First-principles data

formula; symmetry; functional; bulk modulus [GPa]
G-phase Hf₆Ni₁₆Si₇; -; DFT-r2SCAN; 215
orthorhombic InAsTe₃; Pnma, orthorhombic; r2SCAN+rVV10; 24
MgCu2-type BaPt₂; -; r2SCAN+rVV10; 123
tetragonal ZnZr₈N₄; I4/m, tetragonal; r2SCAN+rVV10; 149
orthorhombic ThNiCu; Pmma, orthorhombic; DFT-r2SCAN; 108
TaMoN2; Pmmn; DFT-r2SCAN; 354
triclinic SbAs₃Se₆; P-1, triclinic; r2SCAN+rVV10; 20
Rb2V3O8; P4bm; DFT-r2SCAN; 42